DFT results

1. gas-phase reaction WF5 → WF4 + F: r2SCAN-D4//PBE0-D3(BJ) reaction enthalpy at 298 K 470.1 kJ/mol